MS-B86bl run on tetragonal MgMnSTe (P4/mmm) (remark: not the ground state) finished: volume per atom = 21.9 Å³ per atom
r2SCAN+D3(BJ) run on rhombohedral Hf2Se6Ta (R-3), +0.8% biaxial strain in the (0001) plane finished: volume per atom = 24.2 Å³ per atom